B2NAs in P3m1; DFT-PBEsol; density of states N(E) averaged over approximately E_F ± 0.2 eV 0.052 states/eV per atom
antifluorite Na2S in Fm-3m, +1% biaxial strain in the (001) plane, other dimensions held; DFT-PBE; computed band-gap energy 2.38 eV